First-principles data

According to PET-OMat-S+D3(BJ) (machine-learned potential), Ag substituting for Cd (site 3 of 5) in Cd5ZnS5Te (space group P3m1) (1 in 20) has an energy of substitution of 1.36 eV.